Simulation summary

We ran RPBE//rev-vdW-DF2 on MoO* dissociation to Mo* and O* on Mo(110) at a preadsorbed C coverage of 7.1 nm⁻² (periodic surface cell of 1.12 square nanometres) (remark: the surface itself rearranges; the layer rearranges into a lower form than its reference; the layer has a lower arrangement that the search missed; the layer rearranges into a higher form than its reference, and a lower one may exist; the search may have missed a lower arrangement of the layer; may include a further rebuilding of the surface; only an estimate, as no saddle converged) and found that its reverse barrier height, Eb,rev, from products at infinite separation on the surface is 1.05 eV.
We ran RPBE//rev-vdW-DF2 on the reaction SiH* → H* + Si* on Rh(211) precovered with 20.6 Si per nm² (1.07 nm² cell) (remark: the surface itself rearranges; the layer rearranges into a lower form than its reference; an adsorbed state may be short-lived; the layer has a lower arrangement that the search missed; the barrier may be too high, as the path starts above the reactants' lowest state; counts from the reactant's rearranged layer; the top may be too high, as its layer is in a higher form than the reactant's; a lower path, on which other bonds change too, may exist) and found that its reverse barrier height, Eb,rev, from products at infinite separation on the surface is 1.10 eV.